First-principles data

Formula & Space group & Case & Method & Result \\
\hline
GaAl2P3 & No. 44 & on the lattice of GaAl2As3 & DFT-PBEsol & frequency of the lowest Γ-point optical mode (negative values denote imaginary frequencies) 116.9 cm-1 \\
InGa7P8 & P3m1 & - & DFT (LDA) & volume per atom 20.2 Å³ per atom \\